{"formula": "La6Ni2Pd", "sg": "#71", "case": "neutral Pd vacancy defect, 2d position, fractional coordinates 0.5, 0, 0.5, Pd-rich chemical potential", "xc": "r²SCAN", "formation energy before geometry optimization [eV]": 2.18, "variation of the total magnetic moment [μB]": 0.0}
{"formula": "Zn2Te3O8", "sg": "C2/c", "case": "O vacancy, site 8f at 0.08 0.09 0.35", "xc": "DD-RSH-CAM", "remark": "further charges may be stable", "(+2/0) level relative to the valence band maximum [eV]": 3.07, "(+2/0) level's depth below the conduction band minimum [eV]": 2.82}
{"formula": "LaY3O6", "sg": "C2", "case": "(20-1) surface, ending in YO3 over 2 La and, on the other side, ending in LaO2 over Y2O", "xc": "r²SCAN", "averaged surface energy E_surf [J/m²]": 1.12, "energy of filled surface states above the top of the valence band [eV]": 0.24, "energy of the lowest unoccupied surface state below the CBM [eV]": 0.58, "mean tensile surface stress averaged over in-plane directions [N/m]": 0.6}
{"formula": "double perovskite IrLa2MgO6(010) surface", "case": "outermost layer half a plane of O, subsurface half a plane of O, La, O, MgIr, O, La and 2 O, from the bulk band edges", "xc": "HSE06", "electron affinity (EA) [eV]": 3.52}
{"formula": "Cu2ZnSiS4", "sg": "Pmn21", "case": "F on S's site, site 2a at 0 0.36 0.87, in the growth that favours it most", "xc": "r²SCAN with HSE06 band edges", "defect formation energy of the +1 charge state for EF at the valence band edge [eV]": 0.54, "defect formation energy of the 0 charge state for EF at the valence band edge [eV]": 3.17, "defect formation energy of the -1 charge state for EF at the valence band edge [eV]": 4.18}
{"formula": "2H-AlN", "case": "N interstitial adjacent to a Ge atom occupying an Al lattice site", "xc": "HSE06", "Eb for Ge_Al^+1 + N_i^+1 -> (Ge_Al-N_i)^+2 (isolated defects minus complex) [eV]": -0.86, "Eb for Ge_Al^+1 + N_i^0 -> (Ge_Al-N_i)^+1 (isolated defects minus complex) [eV]": 0.02, "Eb for Ge_Al^+1 + N_i^-1 -> (Ge_Al-N_i)^0 (isolated defects minus complex) [eV]": 0.82, "Eb for Ge_Al^-1 + N_i^-1 -> (Ge_Al-N_i)^-2 (isolated defects minus complex) [eV]": 1.30}
{"formula": "B2Ba2MgO6(0001) surface", "sg": "#166", "case": "outermost layer Ba, subsurface BO3, from the bulk band edges", "xc": "r²SCAN", "electron affinity (EA) [eV]": -1.99}
{"formula": "Ba3Cr2MoO9", "sg": "P63/mmc", "case": "(10-12) surface, ending in half a plane of Ba over BaO2, from the bulk band edges", "xc": "r²SCAN+U", "electron affinity (EA) [eV]": 1.83}